Crystal & Space group & Method & Remark & Result \\
\hline
Ni$_{3}$Pt$_{5}$ & P4/mmm, tetragonal & r²SCAN & - & shear modulus μ 98.5 GPa; modulus of elasticity 260 GPa; Poisson's ratio 0.32; volumetric mass density 17.5 g/cm3; bulk modulus −V(∂P/∂V) 242 GPa; universal anisotropy 0.44 \\
Sr4MnF10 & I4/m & r2SCAN + SOC & - & magnetocrystalline anisotropy constant 0.0065 MJ/m³; anisotropy energy E$_{ani}$ 0.0093 meV per magnetic atom; μ₀M_spin 0.26 T \\
LaFeO$_{4}$ & I4$_{1}$/amd, tetragonal & r2SCAN+U & - & electron density-of-states effective mass 3.5 m₀; N$_{C}$ (300 K) 1.6e+20 per cm³; energy separation to the next conduction band of the same spin 0.00 eV; separation between E$_{c}$↑ and E$_{c}$↓ 1.01 eV; hole effective mass 1.3 m₀; m$_{h}$* (DOS) 1.1 m₀ \\
Au$_{7}$In$_{2}$SnBi$_{2}$ & C2/m, monoclinic & r²SCAN & - & calculated E$_{gap}$ 0.00 eV \\
Rb2SrPa2O7 & I4/mmm & HSE06 & - & calculated minimum vertical gap between the valence and conduction bands 5.15 eV; bandgap calculated with spin–orbit coupling (SOC) 4.66 eV; calculated spin-orbit-corrected direct band-gap energy 4.69 eV \\
CoFe$_{3}$(PO$_{4}$)$_{4}$ & Pm, monoclinic & HSE06 & - & calculated E$_{gap}$ 2.78 eV \\
TaTl$_{3}$Po$_{4}$ & I$\bar{4}$3m, cubic & r2SCAN+rVV10 & - & electron density-of-states effective mass 2.3 m₀; N$_{C}$ (300 K) 8.7e+19 per cm³; gap to the next-higher conduction band 0.15 eV; hole effective mass 0.60 m₀; m$_{h}$* (DOS) 1.3 m₀; N$_{v}$ at 300 K 3.9e+19 per cm³ \\
Sr$_{2}$MgZn$_{3}$Ge$_{4}$ & P$\bar{4}$m2, tetragonal & r²SCAN & - & reflectance at 450 nm 52 %; reflectance at 550 nm 44 %; reflectance at 633 nm 42 %; reflectance at 650 nm 42 % \\
ZrNiZn4 & Pmma & r²SCAN & metallic, and in good metals electrons carry most of the heat & bulk-to-shear modulus ratio 2.49; longitudinal elastic wave velocity (v$_{l}$) 4.96 km/s; transverse sound velocity 2.54 km/s; Debye velocity 2.84 km/s; Debye temperature θ$_{D}$ 344 K; glass limit of κ$_{lat}$ 0.92 W/(m·K) \\
Ra2ZnIrO6 & #225 & r²SCAN & - & principal EFG component V$_{zz}$ at the Ra site 1.61 ×10²¹ V/m²; asymmetry parameter η of the Ra EFG tensor 0.00; principal EFG component V$_{zz}$ at the Zn site -0.046 ×10²¹ V/m²; asymmetry parameter η of the Zn EFG tensor 0.00; absolute value of the nuclear quadrupole coupling constant of zinc 0.134 MHz; highest Zn NQR frequency 0.040 MHz \\
Y$_{3}$ZnIn$_{2}$ & P$\bar{3}$m1, trigonal & r²SCAN & - & density of states at the Fermi level 0.60 per eV per atom \\
HfZrFeCu & F$\bar{4}$3m, cubic & r²SCAN & - & shear modulus μ 47.2 GPa; modulus of elasticity 127 GPa; Poisson's ratio 0.34; volumetric mass density 9.74 g/cm3; bulk modulus −V(∂P/∂V) 133 GPa; universal anisotropy 0.01 \\
YMg$_{2}$Pt$_{4}$Al & R$\bar{3}$m, rhombohedral & r²SCAN & - & average QTAIM charge of Y 1.81 e; average QTAIM charge of Mg 1.61 e; average QTAIM charge of Pt -1.79 e; average QTAIM charge of Al 2.12 e \\
Ba$_{5}$La & P2/m, monoclinic & r²SCAN & - & 5p-projected electron count per Ba site in the occupied bands 6.0; E$_{F}$-referenced center of mass of the occupied Ba 5p partial DOS -14.57 eV; 5d-projected electron count per La site in the occupied bands 2.5; E$_{F}$-referenced center of mass of the occupied La 5d partial DOS -0.64 eV; 4f-projected electron count per La site in the occupied bands 0.1; E$_{F}$-referenced center of mass of the occupied La 4f partial DOS -0.46 eV \\
LaPd$_{6}$Sn$_{4}$ & P$\bar{6}$m2, hexagonal & r²SCAN & - & N_5d(E$_{F}$) of La in states/(eV·La atom) 1.07; N_4f(E$_{F}$) of La in states/(eV·La atom) 0.073; N_4d(E$_{F}$) of Pd in states/(eV·Pd atom) 0.30; N_5s(E$_{F}$) of Sn in states/(eV·Sn atom) 0.049; N_5p(E$_{F}$) of Sn in states/(eV·Sn atom) 0.50 \\
TaV$_{6}$Ru$_{5}$ & Immm, orthorhombic & r²SCAN & - & NN V–Ru separation 2.57 Å; NN Ta–V separation 2.61 Å \\
Pt$_{5}$In$_{2}$S$_{6}$ & P2$_{1}$/c, monoclinic & r²SCAN & - & splitting of the top two valence bands 0.73 eV \\
Ca$_{5}$Au$_{6}$Zn & Immm, orthorhombic & r²SCAN & - & real part ε$_{1}$ of the complex permittivity for 633 nm light -7.4; imaginary part of the dielectric function at 633 nm 11 \\
La3AgGa3 & C2/m & r²SCAN & - & stiffness coefficient c$_{11}$ 84.9 GPa; stiffness coefficient c$_{12}$ 41.0 GPa; stiffness coefficient c$_{13}$ 30.4 GPa; stiffness coefficient c$_{22}$ 107 GPa; stiffness coefficient c$_{23}$ 33.7 GPa; stiffness coefficient c$_{33}$ 85.9 GPa \\
RuZn2 & I41/amd & r²SCAN & - & unscreened Drude plasma frequency ħω_p 3.44 eV; lowest of the three principal unscreened plasma energies 2.02 eV; first (lowest) plasmon energy 15.67 eV; total solar absorptance of an opaque surface 48 %; fraction of daylight transmitted by a 10-nm-thick film 27 %; hyperbolic window width 0.00 eV \\
Hf2GaC & R3m & r²SCAN & metallic, and in good metals electrons carry most of the heat & electronic heat conductivity λ$_{e}$ at 300 K by the Wiedemann–Franz–Lorenz law 37 W/(m·K); bulk-to-shear modulus ratio 1.41; longitudinal elastic wave velocity (v$_{l}$) 5.04 km/s; transverse sound velocity 3.05 km/s; Debye velocity 3.37 km/s; Debye temperature θ$_{D}$ 396 K; glass limit of κ$_{lat}$ 0.97 W/(m·K) \\
LaRh$_{4}$Bi & F$\bar{4}$3m, cubic & r²SCAN & - & principal EFG component V$_{zz}$ at the La site 0.00 ×10²¹ V/m²; principal EFG component V$_{zz}$ at the Rh site -5.07 ×10²¹ V/m²; asymmetry parameter η of the Rh EFG tensor 0.00; principal EFG component V$_{zz}$ at the Bi site 0.00 ×10²¹ V/m² \\
FeNi$_{2}$Ir$_{3}$ & C2/m, monoclinic & r²SCAN & - & unscreened plasma frequency 5.04 eV; square root of the mean-square Fermi velocity 3.79 ×10⁵ m/s; ρ$_{0}$ × λ 8.55 ×10⁻¹⁶ Ω m²; minimum plasma frequency 3.33 eV; plasma frequency along the direction where it is highest 6.30 eV; ρλ product along the best axis 5.84 ×10⁻¹⁶ Ω m² \\
Eu$_{3}$WO$_{6}$(BO$_{3}$) & P6$_{3}$, hexagonal & HSE06 & - & calculated E$_{gap}$ 3.24 eV \\